DFT results

With r2SCAN on HSE06 geometries, we obtain for O-site Cl next to Zr-site Ga (ClO–GaZr) in m-zirconium oxide (charge +1, spin 1/2, on the O site with 3 Zr at a mean 2.09 Å, about C1 symmetry, nucleus: Cl with 1 Ga at 2.34 Å and 2 Zr at 2.50 to 2.62 Å, part of the defect, 2.87 Å from the atom with the most spin) (remark: this charge is never the stable one; the isotropic part lacks core polarization; in a test radical the isotropic part was over 25% off the all-electron value) a ³⁵Cl isotropic hyperfine coupling constant of 3.28 MHz and a ³⁵Cl dipolar hyperfine constant T (A∥ = a_iso + 2T) of 3.88 MHz.